Au2Ti [I4/mmm] was studied in r2SCAN+rVV10, where its spin moment of Ti equals 0.61 μB.
corundum-type Ti2O3 [R-3c] was studied in optB88-vdW, where its spin moment of Ti equals 0.00 μB.